gas-phase adduct of Ti(OH)₃I with H₂O preceding protonolysis to Ti(OH)₄ and HI, singlet
functional: ωB97X-D3(BJ)
H–I distance (bond formed in the reaction): 2.77 Å
Mayer bond order (MBO) of the H–I bond created during the reaction: 0.04

C interstitial near the SiO₂/Si(001) interface (model 2), 1.3 Å into the Si from interface 1, bonded to 3 Si at charge +1, bonded to 3 Si at charge -2
functional: HISS
remark: one site in one model; one charge is only metastable; the same calculation in HSE06 missed its lab check
thermodynamic charge-state transition energy (0/-1) from the top of the silicon valence band: 1.78 eV

amorphous In2O3, O atom (bonded to 3 In; 3.85 Å from the defect) at an O vacancy (charge 0; the missing O was bonded to 3 In; nearest metals In at 1.9 Å, In at 2.0 Å, In at 2.3 Å, In at 2.5 Å and In at 3.4 Å)
functional: LAK on r2SCAN geometries
remark: such values missed their lab check; a learned potential made the glass; it may ionize in a larger cell; includes a lasting rearrangement of the glass
NQCC C_Q for ¹⁷O: 3.54 MHz

the product complex of the gas-phase ligand exchange Ir(acac)3 + AlH3 → IrH(acac)2 + AlH2(acac), singlet; acac: acetylacetonate
functional: ωB97M-V//ωB97X-D3(BJ)
remark: not checked against measurements
enthalpy relative to the separated reactants at 298 K: -279.6 kJ mol⁻¹

Ti(CH₃)₂I₂ + Al(CH₃)₃ → Ti(CH₃)₃I + Al(CH₃)₂I (gas-phase ligand exchange)
functional: PW6B95-D3(BJ)//ωB97X-D3(BJ)
remark: not checked against measurements
ΔH_rxn at 298 K: 20.9 kJ mol⁻¹

In-Ga-Zn oxide (amorphous, 2:1:2 metal atomic ratio), Zn atom (bonded to 4 O; 2.53 Å from the defect) at interstitial H (charge +1; as a hydroxyl; nearest metals Zn at 2.5 Å, In at 2.7 Å, Zn at 2.7 Å, In at 2.8 Å and In at 3.5 Å)
functional: LAK on r2SCAN geometries
remark: such values missed their lab check; a learned potential made the glass; includes a lasting rearrangement of the glass; the sign means little, as η is near 1
QCC C_Q for Zn-67: -6.6 MHz

bilayer model 2 of a-SiO₂ on top of a-InGaZnO₄, added N atom (bonded to 1 O at 1.50 Å, 1 Si at 1.74 Å and 1 In at 2.12 Å; 1.6 Å into the amorphous SiO2 from the interface) at an O vacancy with added N (charge +1; 1.6 Å into the amorphous SiO2 from the interface) in a stack
functional: PBEsol ΔSCF on HSE06 geometries
remark: atoms' shifts narrowly missed their lab check; one small model of the interface; a final state kept from drawing electrons into an empty level
N 1s core level to amorphous InGaZnO₄ VBM energy separation (calibrated to one measured peak): 397.90 eV

anatase (titania), N-for-O substitution (N_{O}), net spin 1 μB at charge 0 and 0 μB at charge -1
functional: DD-r2SCAN
remark: one charge is never the lowest (negative U); such values missed their lab check
vertical transition energy for radiative electron capture, initial charge state 0: 0.87 eV
optical ionization energy (vertical) for electron detrapping from charge -1: 3.20 eV